Ca3In2O6 [Pbam]
functional: DFT-HSE06
computed least direct gap: 3.38 eV
computed band gap with spin-orbit coupling: 3.38 eV
density: 5.05 g/cm³
energy above competing phases: 56 meV/atom

GaAl2N3 [No. 36], (3 1 0) surface
functional: DFT-r2SCAN
surface energy: 2.22 J/m2

quadruple perovskite SrCu3Sn4O12, temperature: 300
functional: DFT-HSE06
share of the heat-carrying phonons' scattering that is by four-phonon collisions at 300 K by the Boltzmann equation in HSE06: 5.3 %

CuIn3P2S2 [P-4m2]
functional: DFT-r2SCAN
density: 4.73 g/cm³
energy above competing phases: 15 meV/atom
cohesive energy: 3.46 eV/atom